[HSE06-D3(BJ)//r²SCAN+rVV10] otherwise H-covered Si(001)-2×1, reaction SiH3* + H* → SiH2* + H2(g) (elimination from an adsorbed fragment; the group's H leaves with the other site's H) at the two atoms of one dimer (Ge-SiH3 and Ge-H), 2.36 nm² cell (remark: not checked against measurements; a structure isn't fully relaxed; the path's product lies well above the lowest): reaction energy, final state = products on the surface before desorption = 2.38 eV, E_des of the gaseous product = 0.04 eV
[r²SCAN+rVV10] amorphous Si₃N₄ surface with 4.3 NH₂ nm⁻² and 4.3 NH nm⁻², reaction [C2H3O2]* + Ru(tmm)(CO)3 → [C2H3O2]Ru(tmm)(CO)2* + CO (Ru(tmm)(CO)3 = tricarbonyl(trimethylenemethane)ruthenium) at a full inhibitor layer of acetic acid (bound by AcOH + NH2* → C2H3O2* + NH3; 4.3 per nm²), less one molecule per cell,, 1.16 nm² cell (remark: not checked against measurements; its edge-sharing tetrahedra may be unusually reactive; one patch of a glass that a learned potential made; the slab has a lower form): ΔE_r for forming the adsorbed products from the non-interacting reactants = 0.61 eV, reaction energy from the separated reactants to the separated products = 0.92 eV
[r²SCAN+rVV10//rev-vdW-DF2] reaction Ru(Me-amd)2* + H* → Ru(Me-amd)* + HMe-amd* on Ru(10-15), HMe-amd: N,N'-dimethylacetamidine, Me-amd: N,N'-dimethylacetamidinate (remark: this method puts whole depositions too far uphill): ΔE_rxn (species adsorbed separately) = -0.04 eV
[r²SCAN+rVV10] amorphous SiO₂ with 4.1×10¹⁴ OH/cm², reaction O-H* + Ru(EtCp)2 → O-Ru(EtCp)* + EtCpH (Ru(EtCp)2 = bis(ethylcyclopentadienyl)ruthenium) at a full inhibitor layer of butyl(dimethylamino)dimethylsilane (bound by SiMe2(nBu)(NMe2) + H* → SiC6H15* + C2H7N; 2.1 per nm²), less one molecule per cell,, 1.45 nm² cell (remark: not checked against measurements; one patch of a glass that a learned potential made; the separated products may be too high; the slab has a lower form): reaction energy from the separated reactants to the separated products = 1.80 eV